Computed values

As2OSe2 (space group P-1); r2SCAN+rVV10; lattice contribution to the thermal conductivity at 300 K, maximized over direction (Boltzmann equation, r2SCAN functional): 2.10 W m⁻¹ K⁻¹